Computed values

Mg<sub>12</sub>Zn<sub>6</sub>Ga in R-3 by r2SCAN -> resistivity times mean free path along worst axis 13.8 ×10⁻¹⁶ Ω m²
Sr<sub>2</sub>Y<sub>3</sub>Sn<sub>4</sub> in P2<sub>1</sub>/c by r2SCAN -> resistivity times mean free path along worst axis 226 ×10⁻¹⁶ Ω m², spin polarisation of current 67 %
In<sub>6</sub>Ga<sub>3</sub>Sn in R32 by r2SCAN -> resistivity times mean free path along worst axis 15.4 ×10⁻¹⁶ Ω m²
La<sub>4</sub>Pt<sub>2</sub>O in I4/mmm by r2SCAN -> resistivity times mean free path along worst axis 58.4 ×10⁻¹⁶ Ω m²
BaCr<sub>2</sub>S<sub>3</sub> in Cmcm by r2SCAN -> resistivity times mean free path along worst axis 279 ×10⁻¹⁶ Ω m²
Co<sub>5</sub>Ni<sub>7</sub> in Cmmm by r2SCAN -> resistivity times mean free path along worst axis 9.57 ×10⁻¹⁶ Ω m², spin polarisation of current 67 %
Mg<sub>3</sub>Ag<sub>3</sub>Ga<sub>8</sub> in Immm by r2SCAN -> resistivity times mean free path along worst axis 24.0 ×10⁻¹⁶ Ω m²
MoNiSi in Pnma by r2SCAN -> resistivity times mean free path along worst axis 37.7 ×10⁻¹⁶ Ω m²